Simulation summary

Crystal; Symmetry; Theory; Formation energy from the elements [eV/atom]
tetragonal GaNa2H5; I4_1/amd, No. 141; r2SCAN+rVV10; -0.2
Nb2VC2; C2/m; r2SCAN meta-GGA; -0.6
tetragonal GaCd2CuTe4; I-4, No. 82; HSE06 hybrid DFT; -0.5
ZrNb3C4; R-3m; r2SCAN meta-GGA; -0.7
stannite-type GaZn2CuS4; -; r2SCAN meta-GGA; -0.8
Cu3Hf3S8; R-3m; r2SCAN+rVV10; -1.2
tetragonal Nb2BaNaO6; P4/mmm, No. 123; r2SCAN meta-GGA; -2.9
orthorhombic AlV2; Fmmm, No. 69; r2SCAN meta-GGA; -0.2
tetragonal V3K2O8; P4bm, No. 100; r2SCAN meta-GGA; -2.6
monoclinic NaOCN (sodium cyanate); Cm, No. 8; r2SCAN meta-GGA; -1.0
tetragonal Al8Fe4Lu; I4/mmm, No. 139; r2SCAN meta-GGA; -0.4
hexagonal Ni4GdB; P6/mmm, No. 191; r2SCAN meta-GGA; -0.4